Within r2SCAN, Au₃InTiTe₄ (space group P4̄3m) is found to have a powder d of 122 pm/V, a largest d with pump and harmonic polarised alike of 167 pm/V, a refractive index of 3.569 and a Miller ratio of 0.076 pm/V. LuYO₃ (space group C2) was studied in r2SCAN, where its powder d equals 0.14 pm/V, its largest d with pump and harmonic polarised alike equals 0.21 pm/V and its Miller ratio equals 0.006 pm/V. Within r2SCAN, MgHgTe₂ (space group I4̄2d) is found to have a powder d of 72.5 pm/V, a largest d with pump and harmonic polarised alike of 99.0 pm/V and a Miller ratio of 0.249 pm/V. Within r2SCAN, Ag2TeS3 (space group Cc) is found to have a powder d of 35.5 pm/V, a largest d with pump and harmonic polarised alike of 56.5 pm/V and a Miller ratio of 0.109 pm/V. Li₂SeO₄·H₂O (space group P2₁) was studied in r2SCAN, where its powder d equals 0.44 pm/V, its largest d with pump and harmonic polarised alike equals 1.02 pm/V and its Miller ratio equals 0.184 pm/V. langasite-type Ca₃Al₃NbSi₂O₁₄ was studied in r2SCAN, where its powder d equals 0.57 pm/V, its largest d with pump and harmonic polarised alike equals 0.82 pm/V and its Miller ratio equals 0.056 pm/V. Within r2SCAN, TiIrZnAl (space group F4̄3m) is found to have a powder d of 149 pm/V, a largest d with pump and harmonic polarised alike of 203 pm/V, a refractive index of 4.956 and a Miller ratio of 0.011 pm/V. ZnIn₂Te₄ (space group P4̄2m) was studied in r2SCAN, where its powder d equals 84.7 pm/V, its largest d with pump and harmonic polarised alike equals 116 pm/V and its Miller ratio equals 0.178 pm/V. Within r2SCAN, Ca₂GaAlO₅ (space group Ima2) is found to have a powder d of 0.73 pm/V, a largest d with pump and harmonic polarised alike of 1.16 pm/V and a Miller ratio of 0.051 pm/V. Zn₂OSe (space group I4̄2d) was studied in r2SCAN, where its powder d equals 4.44 pm/V, its largest d with pump and harmonic polarised alike equals 6.07 pm/V and its Miller ratio equals 0.034 pm/V. Within r2SCAN, CuAlTeSe (space group Cc) is found to have a powder d of 16.9 pm/V, a largest d with pump and harmonic polarised alike of 30.3 pm/V and a Miller ratio of 0.052 pm/V. CuAlGeS₄ (space group I4̄) was studied in r2SCAN, where its powder d equals 21.8 pm/V, its largest d with pump and harmonic polarised alike equals 29.7 pm/V and its Miller ratio equals 0.162 pm/V. YAsO₃ (space group R3m) was studied in r2SCAN, where its powder d equals 2.07 pm/V, its largest d with pump and harmonic polarised alike equals 2.70 pm/V and its Miller ratio equals 0.187 pm/V. BaSrZnWO₆ (space group F4̄3m) was studied in r2SCAN, where its powder d equals 0.32 pm/V, its largest d with pump and harmonic polarised alike equals 0.43 pm/V, its refractive index equals 2.113 and its Miller ratio equals 0.008 pm/V. Within r2SCAN, Al₂SnTe (space group I4̄2d) is found to have a powder d of 88.2 pm/V, a largest d with pump and harmonic polarised alike of 121 pm/V and a Miller ratio of 0.079 pm/V. BaCaZnAs₂ (space group Cmc2₁) was studied in r2SCAN, where its powder d equals 4.97 pm/V, its largest d with pump and harmonic polarised alike equals 9.15 pm/V and its Miller ratio equals 0.008 pm/V.